Simulation summary

## Sr₂Ag₂NiO₂Se₂ (I4/mmm), (100) slab, 5.9 Å film
HSE results
E_vac − E_VBM: 3.9 eV

## ordered Ba₀.₇₅Sr₀.₂₅Mg₂ (P3m1)
GGA-PBEsol results
density of states within about 0.4 eV of the Fermi energy: 0.821 states/eV per atom

## Ni2Sn3 (P63/mmc), neutral Sn vacancy (10-fold site), 30-atom cell, Sn-rich
HSE results
remark: doubtful: it includes the strain energy of another functional's geometry
formation energy E_f: 1.6 eV

## Ba₆PdAg₅ (Cmmm)
r²SCAN results
V/N: 33 Å³ per atom

## Rb₂Li₄Ac₂BiSb₃ (Cm)
r²SCAN results
V/N: 33 Å³ per atom

## Y₂Sc₃In₂N₇ (I4mm), O substituting for N (next to 5 Sc and 1 Y), 14.3% O
HSE results
calculated width of the largest electronic gap close to EF: 0.502 eV
calculated energy gap between occupied and unoccupied states: 0.000 eV

## ordered Mg₀.₅Cd₀.₅Te (P1), Hg substituting for Cd (site 1 of 2), 1 in 8
r²SCAN results
calculated width of the largest electronic gap close to EF: 1.861 eV
calculated energy gap between occupied and unoccupied states: 1.861 eV

## ordered ScSe₀.₈S₀.₂ (Immm), (010) slab, 5.3 Å film
GGA-PBEsol results
surface energy σ: 0.4 J m⁻²

## Cu2InAlTe4 (I-42m)
r²SCAN results
hole conductivity effective mass (directional harmonic mean): 0.230 m_e

## Sr₃YPd₈ (Cm)
GGA-PBEsol results
density of states within about 0.4 eV of the Fermi energy: 0.527 states/eV per atom

## ZrCoSi (Pnma), (010) slab, 5.7 Å film
HSE results
density of states within about 0.2 eV of the Fermi energy: 0.415 states/eV per atom

## ordered Ba₁.₅Sr₀.₅NiBiO₆ (P4̄m2)
GGA-PBEsol results
V/N: 13 Å³ per atom

## Sr2ZnPBi (Cmc21), (110) surface, 8.5 Å film
r²SCAN results
surface energy σ: 0.7 J m⁻²

## InSb2Se (P-1), (100) surface, 8.0 Å film
TASK results
E_vac − E_VBM: 5.0 eV

## CdSn₂Te₃ (I4/mmm), (100) slab, 4.4 Å film
GGA-PBEsol results
EA: 4.1 eV

## K₂Pd₂CoS₄ (Fmmm), (110) slab, 5.3 Å film
GGA-PBEsol results
total magnetic moment per atom: 0.2 μB per atom

## MgHf₄S₈ (C2/m), neutral Hf vacancy defect (site 1 of 2), 26-atom cell
r2SCAN+SOC results
density of states within about 0.4 eV of the Fermi energy: 0.007 states/eV per atom

## ZrNb₂Co₄Ge₄ (Immm)
SevenNet-0 (machine-learned potential) results
G_VRH: 43.09 GPa
isotropic Young's modulus in the Voigt–Reuss–Hill (VRH) scheme: 119.0 GPa
maximum zone-centre vibrational frequency of the computational cell: 256.6 cm⁻¹
E_mix (ref. Nb₃Co₄Ge₄ and Zr₃Co₄Ge₄, both Immm): -21.61 meV/atom
Poisson's ratio νH in the Hill approximation: 0.380
longitudinal acoustic velocity (polycrystalline average): 5.163 km/s

## KLiPdCl₆ (P312), F substituting for Cl, 1 in 36
HSE results
cell parameter a: 6.370 Å
lattice constant c: 6.936 Å
mean dopant-site bond length (CN = 2): 1.964 Å
relative change in mean atomic volume: -1.230 %

## Ta₃WRu₂, (101) slab, about 9 Å thick ({310} on the underlying cubic axes), with Pt for the outermost Ru
HSE results
WF: 4.7 eV

## Cs₃CoH₆ (Fm3̄m), neutral Cs vacancy defect (6-fold site), 30-atom cell
r²SCAN results
average outward displacement of the defect's nearest neighbors: 0.029 Å
maximum host-atom displacement Δr_max: 0.166 Å

## Bi₃O₄Br (P4/mmm), Ge substituting for Bi (8-fold site), 1 in 12
HSE results
calculated energy gap between occupied and unoccupied states: 1.126 eV
net spin magnetisation per cell: 1 μ_B
max. atomic spin moment ms: 0.387 μ_B

## VNi14Si (P4/mmm)
r²SCAN results
remark: doubtful
density of states within about 0.4 eV of the Fermi energy: 0.992 states/eV per atom
DOS spin polarization near EF: -60.37 %
max. atomic spin moment ms: 0.880 μ_B

## TiAl₅ (C2/m), (010) slab, 12.8 Å film
vdW-DF-cx results
WF: 4.1 eV